Calculations on SrAuCd intermetallic in Pnma (r2SCAN structure, axes b < a < c) with LAK + Boltzmann transport with a constant relaxation time (remark: the same calculation in r2SCAN missed its lab check on Hall coefficients for a constant mean free path) yield an ordinary Hall coefficient R0 at 295 K in a weak field parallel to a (negative for electron-like carriers) of 4.41 ×10⁻¹⁰ m³/C, an initial slope dρ_H/dB of the ordinary Hall resistivity for B ∥ b at 295 K (negative if electron-like) of -4.48 ×10⁻¹⁰ m³/C, a low-field ordinary Hall coefficient RH at 295 K for B ∥ c of 0.717 ×10⁻¹⁰ m³/C and a direction-averaged ordinary low-field Hall coefficient RH at 295 K (negative for electrons) of 0.216 ×10⁻¹⁰ m³/C.
With LAK + Boltzmann transport with a constant relaxation time, we obtain for the lanthanum ruthenium silicide LaRuSi in P4/nmm (r2SCAN structure) (remark: the same calculation in r2SCAN missed its lab check on Hall coefficients for a constant mean free path; a component's sign depends on the scattering that is assumed) an ordinary Hall coefficient R0 at 295 K in a weak field parallel to a (negative for electron-like carriers) of -0.965 ×10⁻¹⁰ m³/C, a low-field ordinary Hall coefficient RH at 295 K for B ∥ c of 2.29 ×10⁻¹⁰ m³/C and a direction-averaged ordinary low-field Hall coefficient RH at 295 K (negative for electrons) of 0.121 ×10⁻¹⁰ m³/C.
With PBEsol + Boltzmann transport with a constant relaxation time, we obtain for L12 Ni3Ge (r2SCAN structure) (remark: the same calculation in r2SCAN missed its lab check on Hall coefficients for a constant mean free path; the mean Hall coefficient's sign depends on the scattering that is assumed) an ordinary RH at 295 K (low-field limit, negative if electron-like) of -10.2 ×10⁻¹⁰ m³/C.
With r2SCAN with spin–orbit coupling + Boltzmann transport with a constant mean free path, we obtain for Pt2Al intermetallic in Pmma (r2SCAN structure, axes b < c < a) (remark: the same calculation in r2SCAN missed its lab check; the mean Hall coefficient's sign depends on the scattering that is assumed) an ordinary Hall coefficient R0 at 295 K in a weak field parallel to a (negative for electron-like carriers) of 10.6 ×10⁻¹⁰ m³/C, an initial slope dρ_H/dB of the ordinary Hall resistivity for B ∥ b at 295 K (negative if electron-like) of 5.04 ×10⁻¹⁰ m³/C, a low-field ordinary Hall coefficient RH at 295 K for B ∥ c of 34.3 ×10⁻¹⁰ m³/C and a direction-averaged ordinary low-field Hall coefficient RH at 295 K (negative for electrons) of 16.6 ×10⁻¹⁰ m³/C.
With r2SCAN with spin–orbit coupling + Boltzmann transport with a constant relaxation time, we obtain for Y2Zn17 intermetallic in R-3m (r2SCAN structure) (remark: the same calculation in r2SCAN missed its lab check on Hall coefficients for a constant mean free path; the mean Hall coefficient's sign depends on the scattering that is assumed; may not be converged) an ordinary Hall coefficient R0 at 295 K in a weak field parallel to a (negative for electron-like carriers) of -1.37 ×10⁻¹⁰ m³/C, a low-field ordinary Hall coefficient RH at 295 K for B ∥ c of 0.815 ×10⁻¹⁰ m³/C and a direction-averaged ordinary low-field Hall coefficient RH at 295 K (negative for electrons) of -0.639 ×10⁻¹⁰ m³/C.
With r2SCAN + Boltzmann transport with a constant mean free path, we obtain for LaPtGe in I41md (r2SCAN structure) (remark: this method missed its lab check) an ordinary Hall coefficient R0 at 295 K in a weak field parallel to a (negative for electron-like carriers) of 3.19 ×10⁻¹⁰ m³/C, a low-field ordinary Hall coefficient RH at 295 K for B ∥ c of 0.008 ×10⁻¹⁰ m³/C and a direction-averaged ordinary low-field Hall coefficient RH at 295 K (negative for electrons) of 2.13 ×10⁻¹⁰ m³/C.
Calculations on vanadium metal (V) in Im-3m (r2SCAN structure) with LAK + Boltzmann transport with a constant relaxation time (remark: the same calculation in r2SCAN missed its lab check on Hall coefficients for a constant mean free path) yield an ordinary RH at 295 K (low-field limit, negative if electron-like) of 0.744 ×10⁻¹⁰ m³/C.
With PBEsol + Boltzmann transport with a constant relaxation time, we obtain for the calcium thallium nitride Ca7Tl3N2 in Cmmm (r2SCAN structure, axes c < a < b) (remark: the same calculation in r2SCAN missed its lab check on Hall coefficients for a constant mean free path; a component's sign depends on the scattering that is assumed; may not be converged; so anisotropic that a polycrystal's value can lie far from the mean) an ordinary Hall coefficient R0 at 295 K in a weak field parallel to a (negative for electron-like carriers) of 1.64 ×10⁻¹⁰ m³/C, an initial slope dρ_H/dB of the ordinary Hall resistivity for B ∥ b at 295 K (negative if electron-like) of 2.02 ×10⁻¹⁰ m³/C, a low-field ordinary Hall coefficient RH at 295 K for B ∥ c of 13.9 ×10⁻¹⁰ m³/C and a direction-averaged ordinary low-field Hall coefficient RH at 295 K (negative for electrons) of 5.86 ×10⁻¹⁰ m³/C.
Calculations on the palladium silver phosphide Pd5AgP in P4/mmm (r2SCAN structure) with r2SCAN + Boltzmann transport with a constant mean free path (remark: this method missed its lab check; the bands' parts of the mean Hall coefficient nearly cancel, so unequal scattering could change even its sign) yield an ordinary Hall coefficient R0 at 295 K in a weak field parallel to a (negative for electron-like carriers) of -2.37 ×10⁻¹⁰ m³/C, a low-field ordinary Hall coefficient RH at 295 K for B ∥ c of -0.184 ×10⁻¹⁰ m³/C and a direction-averaged ordinary low-field Hall coefficient RH at 295 K (negative for electrons) of -1.64 ×10⁻¹⁰ m³/C.
With r2SCAN with spin–orbit coupling + Boltzmann transport with a constant relaxation time, we obtain for B2 MgRh (r2SCAN structure) (remark: the same calculation in r2SCAN missed its lab check on Hall coefficients for a constant mean free path) an ordinary RH at 295 K (low-field limit, negative if electron-like) of 0.545 ×10⁻¹⁰ m³/C.
Calculations on HfNiGa intermetallic in P-62m (r2SCAN structure) with r2SCAN + Boltzmann transport with a constant relaxation time (remark: this method missed its lab check on Hall coefficients for a constant mean free path; may not be converged; so anisotropic that a polycrystal's value can lie far from the mean; numerically unsure, as it hardly conducts in one direction) yield an ordinary Hall coefficient R0 at 295 K in a weak field parallel to a (negative for electron-like carriers) of 0.674 ×10⁻¹⁰ m³/C, a low-field ordinary Hall coefficient RH at 295 K for B ∥ c of 6.23 ×10⁻¹⁰ m³/C and a direction-averaged ordinary low-field Hall coefficient RH at 295 K (negative for electrons) of 2.53 ×10⁻¹⁰ m³/C.
With HSE06 + Boltzmann transport with a constant relaxation time, we obtain for Nb4N5 in I4/m (r2SCAN structure) (remark: the same calculation in r2SCAN missed its lab check on Hall coefficients for a constant mean free path; so anisotropic that a polycrystal's value can lie far from the mean) an ordinary Hall coefficient R0 at 295 K in a weak field parallel to a (negative for electron-like carriers) of -1.31 ×10⁻¹⁰ m³/C, a low-field ordinary Hall coefficient RH at 295 K for B ∥ c of -8.39 ×10⁻¹⁰ m³/C and a direction-averaged ordinary low-field Hall coefficient RH at 295 K (negative for electrons) of -3.67 ×10⁻¹⁰ m³/C.
Calculations on LaAl4 intermetallic in I4/mmm (r2SCAN structure) with HSE06 + Boltzmann transport with a constant relaxation time (remark: the same calculation in r2SCAN missed its lab check on Hall coefficients for a constant mean free path) yield an ordinary Hall coefficient R0 at 295 K in a weak field parallel to a (negative for electron-like carriers) of 3.12 ×10⁻¹⁰ m³/C, a low-field ordinary Hall coefficient RH at 295 K for B ∥ c of 5.90 ×10⁻¹⁰ m³/C and a direction-averaged ordinary low-field Hall coefficient RH at 295 K (negative for electrons) of 4.05 ×10⁻¹⁰ m³/C.
With r2SCAN + Boltzmann transport with a constant mean free path, we obtain for the zirconium nickel phosphide ZrNiP2 in P4/nmm (r2SCAN structure) (remark: this method missed its lab check; a component's sign depends on the scattering that is assumed; the bands' parts of the mean Hall coefficient nearly cancel, so unequal scattering could change even its sign; so anisotropic that a polycrystal's value can lie far from the mean) an ordinary Hall coefficient R0 at 295 K in a weak field parallel to a (negative for electron-like carriers) of -1.59 ×10⁻¹⁰ m³/C, a low-field ordinary Hall coefficient RH at 295 K for B ∥ c of -4.03 ×10⁻¹⁰ m³/C and a direction-averaged ordinary low-field Hall coefficient RH at 295 K (negative for electrons) of -2.40 ×10⁻¹⁰ m³/C.
With PBEsol + Boltzmann transport with a constant mean free path, we obtain for NiHg4 intermetallic in Im-3m (r2SCAN structure) (remark: the same calculation in r2SCAN missed its lab check) an ordinary RH at 295 K (low-field limit, negative if electron-like) of 6.68 ×10⁻¹⁰ m³/C.
Calculations on the lanthanum cobalt silicide LaCoSi3 in I4mm (r2SCAN structure) with r2SCAN with spin–orbit coupling + Boltzmann transport with a constant mean free path (remark: the same calculation in r2SCAN missed its lab check) yield an ordinary Hall coefficient R0 at 295 K in a weak field parallel to a (negative for electron-like carriers) of 0.873 ×10⁻¹⁰ m³/C, a low-field ordinary Hall coefficient RH at 295 K for B ∥ c of 0.522 ×10⁻¹⁰ m³/C and a direction-averaged ordinary low-field Hall coefficient RH at 295 K (negative for electrons) of 0.756 ×10⁻¹⁰ m³/C.
With PBEsol + Boltzmann transport with a constant relaxation time, we obtain for SrHg2 intermetallic in Imma (r2SCAN structure, axes a < b < c) (remark: the same calculation in r2SCAN missed its lab check on Hall coefficients for a constant mean free path; a component's sign depends on the scattering that is assumed) an ordinary Hall coefficient R0 at 295 K in a weak field parallel to a (negative for electron-like carriers) of 2.53 ×10⁻¹⁰ m³/C, an initial slope dρ_H/dB of the ordinary Hall resistivity for B ∥ b at 295 K (negative if electron-like) of 14.5 ×10⁻¹⁰ m³/C, a low-field ordinary Hall coefficient RH at 295 K for B ∥ c of 0.822 ×10⁻¹⁰ m³/C and a direction-averaged ordinary low-field Hall coefficient RH at 295 K (negative for electrons) of 5.95 ×10⁻¹⁰ m³/C.
Calculations on rock-salt mercury(II) telluride in Fm-3m (r2SCAN structure) with r2SCAN with spin–orbit coupling + Boltzmann transport with a constant relaxation time (remark: the same calculation in r2SCAN missed its lab check on Hall coefficients for a constant mean free path; without dispersion, so weakly bound layers or chains may lie too far apart; the lattice has imaginary phonons at 295 K in one or more functionals; the mean Hall coefficient's sign depends on the scattering that is assumed) yield an ordinary RH at 295 K (low-field limit, negative if electron-like) of -3.51 ×10⁻¹⁰ m³/C.
With r2SCAN + Boltzmann transport with a constant relaxation time, we obtain for orthorhombic TiNiSi in Pnma (r2SCAN structure, axes b < a < c) (remark: this method missed its lab check on Hall coefficients for a constant mean free path) an ordinary Hall coefficient R0 at 295 K in a weak field parallel to a (negative for electron-like carriers) of -153 ×10⁻¹⁰ m³/C, an initial slope dρ_H/dB of the ordinary Hall resistivity for B ∥ b at 295 K (negative if electron-like) of 41.7 ×10⁻¹⁰ m³/C, a low-field ordinary Hall coefficient RH at 295 K for B ∥ c of 0.542 ×10⁻¹⁰ m³/C and a direction-averaged ordinary low-field Hall coefficient RH at 295 K (negative for electrons) of -36.9 ×10⁻¹⁰ m³/C.
Calculations on HfAg intermetallic in P4/nmm (r2SCAN structure) with HSE06 + Boltzmann transport with a constant mean free path (remark: the same calculation in r2SCAN missed its lab check; a component's sign depends on the scattering that is assumed) yield an ordinary Hall coefficient R0 at 295 K in a weak field parallel to a (negative for electron-like carriers) of 1.23 ×10⁻¹⁰ m³/C, a low-field ordinary Hall coefficient RH at 295 K for B ∥ c of 0.770 ×10⁻¹⁰ m³/C and a direction-averaged ordinary low-field Hall coefficient RH at 295 K (negative for electrons) of 1.08 ×10⁻¹⁰ m³/C.
Calculations on Y4RuCd intermetallic in F-43m (r2SCAN structure) with r2SCAN + Boltzmann transport with a constant mean free path (remark: this method missed its lab check; the bands' parts of the mean Hall coefficient nearly cancel, so unequal scattering could change even its sign) yield an ordinary RH at 295 K (low-field limit, negative if electron-like) of 1.46 ×10⁻¹⁰ m³/C.
With RPBE + Boltzmann transport with electron-phonon scattering, we obtain for Hf2Hg intermetallic in I4/mmm (remark: the same calculation in r2SCAN missed its lab check on Hall coefficients for a constant mean free path; the lattice has imaginary phonons at 295 K in one or more functionals) an ordinary Hall coefficient R0 at 295 K in a weak field parallel to a (negative for electron-like carriers) of 0.467 ×10⁻¹⁰ m³/C, a low-field ordinary Hall coefficient RH at 295 K for B ∥ c of 1.86 ×10⁻¹⁰ m³/C, a direction-averaged ordinary low-field Hall coefficient RH at 295 K (negative for electrons) of 0.930 ×10⁻¹⁰ m³/C and a μ_Hall (295 K, e-ph scattering only, from direction-averaged quantities) of 1.7 cm²/Vs.
With PBEsol + Boltzmann transport with electron-phonon scattering, we obtain for YAu intermetallic in Cmcm (axes a < c < b) (remark: the same calculation in r2SCAN missed its lab check on Hall coefficients for a constant mean free path; the functionals disagree on the Hall coefficient's sign) an ordinary Hall coefficient R0 at 295 K in a weak field parallel to a (negative for electron-like carriers) of -4.81 ×10⁻¹⁰ m³/C, an initial slope dρ_H/dB of the ordinary Hall resistivity for B ∥ b at 295 K (negative if electron-like) of -0.678 ×10⁻¹⁰ m³/C, a low-field ordinary Hall coefficient RH at 295 K for B ∥ c of 5.18 ×10⁻¹⁰ m³/C and a direction-averaged ordinary low-field Hall coefficient RH at 295 K (negative for electrons) of -0.103 ×10⁻¹⁰ m³/C.
Calculations on Lu5NiPb3 in P63/mcm (r2SCAN structure) with r2SCAN + Boltzmann transport with a constant relaxation time (remark: this method missed its lab check on Hall coefficients for a constant mean free path) yield an ordinary Hall coefficient R0 at 295 K in a weak field parallel to a (negative for electron-like carriers) of -4.19 ×10⁻¹⁰ m³/C, a low-field ordinary Hall coefficient RH at 295 K for B ∥ c of -1.74 ×10⁻¹⁰ m³/C and a direction-averaged ordinary low-field Hall coefficient RH at 295 K (negative for electrons) of -3.37 ×10⁻¹⁰ m³/C.